With HSE06+D3(BJ), we obtain for monoclinic C2N2O6S2 [C2/c] a calculated direct gap Eg,dir of 5.381 eV.